First-principles data

rhombohedral Pd1 Sr1 [R-3m, #166], on the lattice of SrCu by r2SCAN+SOC → DOS near E_F (about ±0.2 eV) 0.621 states/eV per atom, average v_F 2.986 10⁵ m/s
hexagonal B6 Mo2 Sc1 [P6/mmm, #191] by LAK → DOS near E_F (about ±0.2 eV) 0.451 states/eV per atom
cubic Li3 Zn1 [Fm-3m, #225] by WC → DOS near E_F (about ±0.2 eV) 0.460 states/eV per atom, average v_F 7.379 10⁵ m/s
trigonal La1 Sn2 [P-3m1, #164], on the lattice of SrSn2 by SG4 → DOS near E_F (about ±0.2 eV) 1.069 states/eV per atom, average v_F 4.183 10⁵ m/s, direction-averaged Drude plasma frequency 4.593 eV, ab-plane unscreened plasma frequency 4.767 eV, free-carrier plasma energy in the c direction 4.222 eV, product of resistivity and electron mean free path, averaged over directions 12.08 10⁻¹⁶ Ω m²
tetragonal Al6 Nb1 Ta1 [P4/mmm, #123], on the lattice of TaNbW6 by DFT-PBEsol → DOS near E_F (about ±0.2 eV) 0.998 states/eV per atom
Ca2Ga3Al [Cm] by DFT (LDA) → DOS near E_F (about ±0.2 eV) 0.340 states/eV per atom
orthorhombic B4 Hf3 Ti1 [Pmm2, #25] by DFT-HSE06 → DOS near E_F (about ±0.2 eV) 0.356 states/eV per atom, shear modulus (VRH average) 185.7 GPa, polycrystalline Young's modulus (Hill) 429.5 GPa, ν_H 0.156, longitudinal sound speed in the polycrystalline material 6.580 km/s, speed of sound (shear waves, polycrystal) 4.200 km/s
NbTaV [Imma], +1.5% shear strain between [100] and [001] by DFT-HSE06 → DOS near E_F (about ±0.2 eV) 0.878 states/eV per atom, E(ε) − E(0) 0.447 meV atom⁻¹, τ 0.605 GPa